First-principles data

Within r2SCAN, one impact of a neutral 25 eV Ne atom on freestanding monolayer h-BN (incident along the normal, on a line that passes 0.71 Å from B at the top and 0.73 Å from N at the top, slab at 0 K, at the moment of the greatest force on the projectile) (remark: not checked against measurements; one trajectory, not a mean) is found to have a potential energy (relative to the slab at rest and the projectile far away) of 12.73 eV.
One impact of a neutral 25 eV Ar atom on clean Ge(100) surface with the p(2×2) buckled-dimer reconstruction (incident along the normal, on a line that passes 1.00 Å from Ge 1.6 Å below the top and 1.57 Å from Ge 3.0 Å below the top, slab at 0 K, at the moment of the greatest force on the projectile) was studied in RPBE on r2SCAN geometries (remark: not checked against measurements; one trajectory, not a mean), where its potential energy (relative to the slab at rest and the projectile far away) equals 11.70 eV.
One impact of a neutral 50 eV Ar atom on Si(100)-2×1 fully covered by F-Si-Si-F dimers (incident at 75° from the normal, on a line that passes 1.24 Å from F 1.5 Å above the top and 0.74 Å from F 1.5 Å above the top, slab at 0 K, at the moment of the greatest force on the projectile) was studied in RPBE on r2SCAN geometries (remark: not checked against measurements; one trajectory, not a mean), where its potential energy (relative to the slab at rest and the projectile far away) equals 6.19 eV.
Within RPBE on r2SCAN geometries, one impact of a neutral 25 eV Ar atom on bare amorphous InGaZnO4 (incident along the normal, on a line that passes 0.86 Å from O 2.0 Å below the top and 1.02 Å from Zn 2.0 Å below the top, slab at 0 K, at the moment of the greatest force on the projectile) (remark: not checked against measurements; one trajectory, not a mean; a learned potential made the glass) is found to have a potential energy (relative to the slab at rest and the projectile far away) of 15.00 eV.
Within RPBE on r2SCAN geometries, one impact of a neutral 25 eV H atom on adsorbate-free W(110) (incident along the normal, on a line that passes 0.87 Å from W at the top and 0.84 Å from W 2.1 Å below the top, slab at 0 K, at the moment of the greatest force on the projectile) (remark: not checked against measurements; one trajectory, not a mean; leaves out the loss to the electrons, which may be larger) is found to have a potential energy (relative to the slab at rest and the projectile far away) of 21.22 eV.
One impact of a neutral 50 eV Ar atom on adsorbate-free TiN(100) (incident along the normal, aimed at a point 0.1 Å from the highest Ti atom, on a line that passes 0.10 Å from Ti 0.2 Å below the top and 0.10 Å from N 2.2 Å below the top, slab at 0 K, at the moment of the greatest force on the projectile) was studied in r2SCAN (remark: not checked against measurements; one trajectory, not a mean), where its potential energy (relative to the slab at rest and the projectile far away) equals 30.38 eV.
One impact of a neutral 25 eV Ar atom on hydroxylated α-Al2O3(0001) with 15.3 bridging OH per nm² (incident along the normal, on a line that passes 1.44 Å from H 0.8 Å above the top and 0.95 Å from O at the top, slab at 0 K, at the moment of the greatest force on the projectile) was studied in RPBE on r2SCAN geometries (remark: not checked against measurements; one trajectory, not a mean), where its potential energy (relative to the slab at rest and the projectile far away) equals 8.02 eV.
Within PBEsol on r2SCAN geometries, one impact of a neutral 35 eV Ar atom on Mo(110), with half a layer of O in threefold hollows (2×1) (incident along the normal, aimed at a point 0.1 Å from the middle of the widest gap between the top atoms, on a line that passes 1.57 Å from Mo 0.1 Å below the top and 1.60 Å from Mo 0.1 Å below the top, slab at 0 K, at the moment of the greatest force on the projectile) (remark: not checked against measurements; one trajectory, not a mean) is found to have a potential energy (relative to the slab at rest and the projectile far away) of 17.03 eV.
Within PBEsol on r2SCAN geometries, one impact of a neutral 25 eV Ar atom on fluorinated monoclinic HfO2(-111), with 18.3 F per nm², after adding 6.1 HF per nm² (incident along the normal, on a line that passes 1.12 Å from H 2.2 Å below the top and 0.58 Å from O 2.9 Å below the top, slab at 0 K, at the moment of the greatest force on the projectile) (remark: not checked against measurements; one trajectory, not a mean) is found to have a potential energy (relative to the slab at rest and the projectile far away) of 7.45 eV.
Within r2SCAN, one impact of a neutral 5 eV O atom on bare Ru(0001) (incident along the normal, on a line that passes 0.77 Å from Ru at the top and 1.30 Å from Ru 2.0 Å below the top, slab at 0 K, at the moment of the greatest force on the projectile) (remark: not checked against measurements; one trajectory, not a mean) is found to have a potential energy (relative to the slab at rest and the projectile far away) of 2.25 eV.
One impact of a neutral 25 eV Ar atom on a-SiO2 with 2.1 OSiMe3 nm⁻² and 2.1 OH nm⁻² (incident along the normal, on a line that passes 1.65 Å from H 1.5 Å above the top and 0.92 Å from O 1.2 Å below the top, slab at 0 K, at the moment of the greatest force on the projectile) was studied in PBEsol on r2SCAN geometries (remark: not checked against measurements; one trajectory, not a mean; a learned potential made the glass), where its potential energy (relative to the slab at rest and the projectile far away) equals 6.50 eV.
One impact of a neutral 5 eV H atom on bare Si0.5Ge0.5(100), with buckled dimers (p(2×2)) (incident along the normal, on a line that passes 0.80 Å from Ge at the top and 1.81 Å from Ge 1.5 Å below the top, slab at 0 K, at the moment of the greatest force on the projectile) was studied in RPBE on r2SCAN geometries (remark: not checked against measurements; one trajectory, not a mean), where its potential energy (relative to the slab at rest and the projectile far away) equals 2.70 eV.
One impact of a neutral 25 eV Kr atom on monolayer of WSe2 (incident along the normal, aimed at a point 0.1 Å from the highest W atom, on a line that passes 1.84 Å from Se at the top and 1.87 Å from Se at the top, slab at 0 K, at the moment of the greatest force on the projectile) was studied in r2SCAN+rVV10 on r2SCAN geometries (remark: not checked against measurements; one trajectory, not a mean), where its potential energy (relative to the slab at rest and the projectile far away) equals 14.48 eV.
One impact of a neutral 50 eV Ar atom on rearranged form of amorphous Si3N4 with NH2 and NH (incident at 55° from the normal, on a line that passes 1.34 Å from H 2.4 Å below the top and 1.36 Å from N 3.0 Å below the top, slab at 0 K, at the moment of the greatest force on the projectile) was studied in r2SCAN+rVV10 on r2SCAN geometries (remark: not checked against measurements; one trajectory, not a mean; a learned potential made the glass), where its potential energy (relative to the slab at rest and the projectile far away) equals 22.11 eV.